First-principles data

r2SCAN with hybrid band edges gives amorphous Al0.5Ge0.5O1.5N0.17 on GaN (remark: a learned potential made the glass) a valence band offset ΔE_v (positive if lower in Al0.5Ge0.5O1.5N0.17) of 1.073 eV.
r2SCAN+rVV10 with HSE06 band edges predicts that 1L-MoSeS/1L-PdSe2 has a conduction band offset ΔE_c (positive if lower in PdSe2) of -0.604 eV.
r2SCAN+rVV10 gives rhombohedral BaTiF6(11-20) with a trigonal Ag2BaS2(0001) overlayer a work of separation per unit area of 0.32 J/m^2, a minimum interfacial distance of 2.54 Å and an interface dipole potential of -0.10 eV.
dielectric-dependent PBE0 predicts that the a-Ta0.7Ca0.3O1.49N0.37/GaN interface (remark: a learned potential made the glass) has a calculated band gap of the dielectric of 4.607 eV.
r2SCAN+rVV10 predicts that 1T-PtTe2(0001) with a cubic LaPt2(111) overlayer has a work of separation per unit area of 1.64 J/m^2, a minimum interfacial distance of 2.49 Å and a V_CPD of -0.48 eV.
r²SCAN gives the crystalline CrNi/a-ZrO2 interface, with 2 interfacial O atoms per nm² (remark: a learned potential made the glass; this method failed its lab check) a WF_eff of 4.286 eV.
r2SCAN+rVV10 predicts that cubic Tl2PtCl6(100) with a cubic TiN(100) overlayer has a minimum interfacial distance of 2.62 Å and an interface dipole potential of -1.96 eV.
r2SCAN+rVV10 gives tetragonal AlInP2(100) [zincblende (110)] with an orthorhombic Ba2ZnAs2(010) overlayer a work of separation per unit area of 0.66 J/m^2, a minimum interfacial distance of 2.86 Å and an interface dipole potential of -2.16 eV.
r2SCAN+rVV10 gives monoclinic TaON(100) with a cubic Ni3Ge(100) overlayer (remark: this method failed a lab check: work of separation) a work of separation per unit area of 2.36 J/m^2.
r2SCAN+rVV10 gives a film of zinc-blende AgI(100) on tetragonal HgCdTe2(001) [zincblende (100)] (remark: not checked against measurements) a valence band offset ΔE_v (positive if lower in HgCdTe2) of -0.07 eV and a conduction band offset ΔE_c (positive if lower in HgCdTe2) of 1.43 eV.
HSE06 with spin–orbit coupling gives Ge/ZnS0.1875Se0.8125, strained to GaAs (110) a valence band offset ΔE_v (positive if lower in ZnS0.1875Se0.8125) of 1.617 eV, a calculated energy gap of Ge of 0.711 eV and a calculated energy gap of ZnS0.1875Se0.8125 of 2.358 eV.
r2SCAN with HSE06 band edges predicts that a film of NiSi on Si(110), with Te segregated at the interface (remark: this method failed its lab check) has an electron barrier height of 0.33 eV and a hole barrier height of 0.79 eV.
r²SCAN predicts that the Nb3Zr/a-Al2O3 interface (remark: a learned potential made the glass) has a work function Φ of the detached electrode of 3.556 eV and a work per unit area to separate the interface without relaxation of 3.150 J/m^2.
HSE06 with spin–orbit coupling gives MgSe/MgS0.625Te0.375 on InP(110) a conduction band offset ΔE_c (positive if lower in MgSe) of 0.128 eV, a valence band offset ΔE_v (positive if lower in MgS0.625Te0.375) of -0.843 eV, a calculated energy gap of MgSe of 3.533 eV and a calculated energy gap of MgS0.625Te0.375 of 2.818 eV.
r2SCAN+rVV10 predicts that Nb(110) on W2C(111) (ζ-Fe2N structure) (remark: this method failed its lab check) has an interface separation energy of 4.23 J/m^2, an interfacial work of adhesion (bounded above by 2γ of the metal) of 4.23 J/m^2 and a Young contact angle θ_Y of 45 °.
r2SCAN+rVV10 with HSE06 band edges gives cubic ZrRh3(111) on a high-temperature BaGeO3(001) substrate (remark: this method failed a lab check: a barrier's change between two metals on one substrate) an electron barrier height of 0.52 eV and a hole barrier height of 4.98 eV.
r2SCAN+rVV10 predicts that the Pt(111)/Ti-terminated Ti2SC(0001) interface (remark: this method failed its lab check) has an interface separation energy of 5.90 J/m^2, an interfacial work of adhesion (bounded above by 2γ of the metal) of 4.20 J/m^2 and a Young contact angle θ_Y of 0 °.
HSE06 with spin–orbit coupling gives Zn0.75Mg0.25Se/ZnS0.5625Te0.4375, strained to GaAs (001) a conduction band offset ΔE_c (positive if lower in Zn0.75Mg0.25Se) of 0.300 eV, a valence band offset ΔE_v (positive if lower in ZnS0.5625Te0.4375) of -0.644 eV, a calculated energy gap of Zn0.75Mg0.25Se of 2.543 eV and a calculated energy gap of ZnS0.5625Te0.4375 of 2.200 eV.
r2SCAN+rVV10 predicts that the Zr(0001)/Hf-terminated SrHfO3(010) interface (remark: this method failed a lab check: a work of adhesion's change between two substrates) has an interface separation energy of 1.95 J/m^2, an interfacial work of adhesion (bounded above by 2γ of the metal) of 1.95 J/m^2 and a Young contact angle θ_Y of 90 °.
r2SCAN+rVV10 with HSE06 band edges gives cubic MgAu(111) on a cubic RuS2(100) substrate (remark: this method failed a lab check: a barrier's change between two metals on one substrate) an electron barrier height of 0.20 eV and a hole barrier height of 1.55 eV.
r2SCAN+rVV10 predicts that NaCl-type NdTe(100) with a hexagonal NbSe2(0001) overlayer has a work of separation per unit area of 1.59 J/m^2, a minimum interfacial distance of 2.78 Å and a V_CPD of 2.66 eV.
r2SCAN+rVV10 predicts that the CuAu(101)/CdF2(110) interface (remark: this method failed a lab check: a work of adhesion's change between two substrates) has an interface separation energy of 0.96 J/m^2, an interfacial work of adhesion (bounded above by 2γ of the metal) of 0.96 J/m^2 and a Young contact angle θ_Y of 109 °.
r²SCAN predicts that Er2Pt on Si(110) has an interfacial energy of 0.09 J/m^2.
r2SCAN+rVV10 with HSE06 band edges gives hexagonal Ti(10-11) on an orthorhombic Bi2TeO5(100) substrate (remark: this method failed a lab check: a barrier's change between two metals on one substrate) an electron barrier height of 0.05 eV and a hole barrier height of 3.04 eV.
dielectric-dependent PBE0 gives the a-Hf0.9Y0.1O1.95/Ge interface (remark: a learned potential made the glass; this method failed its lab check) a calculated band gap of the dielectric of 6.165 eV.
HSE06 with spin–orbit coupling gives GaAs/In0.625Ga0.375P, strained to GaAs (001) a conduction band offset ΔE_c (positive if lower in GaAs) of 0.040 eV, a valence band offset ΔE_v (positive if lower in In0.625Ga0.375P) of 0.400 eV, a calculated energy gap of GaAs of 1.304 eV and a calculated energy gap of In0.625Ga0.375P of 1.745 eV.
r2SCAN+rVV10 gives Sb(0001)/single-layer SnO an energy per unit area to separate the interface into unrelaxed slabs of 0.299 J/m^2, a sheet-to-surface distance of 2.994 Å, a contact work function of 4.213 eV and a change in vacuum level upon adsorption of the 2D material of -0.251 eV.
dielectric-dependent PBE0 predicts that amorphous ErPrO3 on AlGaAs2 (remark: a learned potential made the glass; this method failed its lab check; 4f levels left out) has a calculated band gap of the dielectric of 5.191 eV.
r2SCAN+rVV10 with HSE06 band edges gives a film of orthorhombic Ca2Si(011) on cubic Y2O3(110) a valence band offset ΔE_v (positive if lower in Y2O3) of 4.58 eV and a conduction band offset ΔE_c (positive if lower in Y2O3) of -0.42 eV.
r2SCAN+rVV10 predicts that P212121 BaSiO3(001) on Pm-3m CsPbCl3(100) has a work of separation per unit area of 0.60 J/m^2, a minimum interfacial distance of 2.36 Å and an interface dipole potential of -0.85 eV.
r2SCAN+rVV10 predicts that R-3 Mo3Te4(01-12) on Fm-3m PbS(110) (remark: this method failed a lab check: work of separation) has a work of separation per unit area of 0.42 J/m^2.
r2SCAN+rVV10 predicts that tetragonal BaSrTi2O6(100) [perovskite (110)] with a TaN(10-11) (P-62m) overlayer has a minimum interfacial distance of 1.93 Å and an interface dipole potential of 0.25 eV.